{"formula": "Ge solute at the bcc Mo Σ5 (001) twist grain boundary", "case": "Mo substitutional site, 0.4 Å off the boundary plane, 1 solute/0.99 nm²", "xc": "r2SCAN", "remark": "this method missed its lab check", "energy of the segregated solute minus that of the solute on a substitutional site in bulk Mo [eV]": -0.94}